W on Hf's site next to interstitial O in monoclinic HfO2 (space group P21/c) (charge +1, spin 1/2, about C1 symmetry, nucleus: Hf with 8 O at 2.02 to 2.48 Å, 2.17 Å from the atom with the most spin) was studied in r²SCAN on HSE06 geometries (remark: this charge is never the stable one; the isotropic part lacks core polarization), where its ¹⁷⁷Hf Fermi contact hyperfine interaction equals -19.5 MHz and its dipolar ¹⁷⁷Hf hyperfine coupling constant T (A∥ = a_iso + 2T) equals -0.66 MHz.